Calculated properties

## Si substituting for Mo at the asymmetric 60° grain boundary (-9 3 4)/(-5 -1 20) in C11b MoSi2, lowest-energy configuration found, 3.32 antisites/nm²
r²SCAN + Landauer transport results
remark: this method missed its lab check on pure metals' clean boundaries; a lower structure may exist; sensitive to the cell, as the crystal has few channels
specific resistance: 28.4 fΩ m²
mean electron reflection probability (incident from the (-9 3 4) grain): 76.5 %
mean electron reflection probability (incident from the (-5 -1 20) grain): 80.0 %
Landauer conductance per area: 0.02760 ×10¹⁵ S/m²